Calculated properties

Compound  Symmetry  Theory  Result
orthorhombic NaPbIF2  #63  HSE06  calculated smallest direct gap 4.09 eV; calculated E_g (with SOC) 3.23 eV; calculated direct band gap with SOC 3.37 eV
monoclinic C15H22O2  #4  r²SCAN+rVV10 shifted to the HSE06 gap  real part of the refractive index at 589 nm with the electric field 49° off the a axis 1.58; index of refraction for b-polarized light (589 nm) 1.69; n at 589 nm along the indicatrix axis 30° from the crystallographic c axis 1.70
monoclinic Cu2Ga2SeS3  #5  GW (G0W0 from r²SCAN)  Z factor at the valence band edge 0.72; QP weight at the CBM 0.79
tetragonal Ca2Au4ZnSi3  #115  r²SCAN  Ca 3d PDOS at E_F (states/eV/Ca atom) 0.40; Au 5d PDOS at E_F (states/eV/Au atom) 0.11; Zn 3d PDOS at E_F (states/eV/Zn atom) 0.008; Si 3p PDOS at E_F (states/eV/Si atom) 0.46